hydroxylated hexagonal La2O3(0001) (10.0 OH/nm²), surface O atom (bonded to 2 H and 2 La; donating 2 H bonds to O; 0.2 Å above the adsorbate-free surface's top heavy atom) beside reacted SiH2I2 (split into H2ISi (on O) and I (on La)), at a coverage of 0.83/nm² / r2SCAN on r2SCAN+rVV10 geometries (remark: one of several forms of this termination; the surface is metastable, as it has a lower form; other products may be lower) / Q_Bader of O (ground state): -1.37 e
amorphous HfO2 on amorphous In3GaZn2O8, added O atom (bonded to 1 Zn at 1.96 Å, 1 Hf at 2.08 Å and 1 In at 2.12 Å; 0.7 Å into the amorphous HfO2 from the interface) at interstitial O (charge -2; 0.7 Å into the amorphous HfO2 from the interface) in a stack / DFT-HSE06 (remark: one small model of the interface; includes a wider rearrangement of the stack) / IAO-derived net atomic charge q(O) in the ground state: -0.98 e